Calculated properties

Q: What does PET-OMat-S (machine-learned potential) give for Y₂Au₂Bi in #127?
A: The volume is 25 Å³/atom.

Task: estimate the DFT-r2SCAN result for neutral V_Al (11-fold site) in HfCoAl₅ in #123 (28-atom cell).
Answer: mean outward shift of the defect site's first shell of neighbours -0.043 Å and largest shift of a host atom 0.301 Å

Task: estimate the HISS result for Hf substituting for La (next to 4 La and 12 Pt) in La3YPt8 in Cm (1 in 9) (remark: doubtful: the average over energy may be far from the value at the Fermi level itself, and can even change the other way).
Answer: density of states within about 0.4 eV of the Fermi level 0.352 states/eV per atom

Task: estimate the WC result for LuFe₄Ge₂ in #136.
Answer: net magnetic moment 0.5 μB/atom

Task: estimate the MACE-MPA-0 (machine-learned potential) result for a neutral Zn vacancy in Cd3ZnSe3Te in Pmm2 (32-atom cell, from the pure elements).
Answer: formation energy 1.6 eV

Task: estimate the r2SCAN+D3(BJ) result for the Rb₂NbO₃F(100) surface in #107 (10.0 Å film).
Answer: surface energy 0.8 J/m2

Q: What does DFT-r2SCAN give for neutral V_Ir (11-fold site) in HfIr₆Si₄ in #187 (33-atom cell)?
A: The density of states within about 0.4 eV of the Fermi level is 0.316 states/eV per atom.

Q: What does r2SCAN+rVV10 give for neutral Siᵢ in Hf₃Co₂NiSi₃ in #156 (36-atom cell, from the pure elements) (remark: doubtful: it includes the strain energy of another functional's geometry)?
A: The formation energy is -1.2 eV.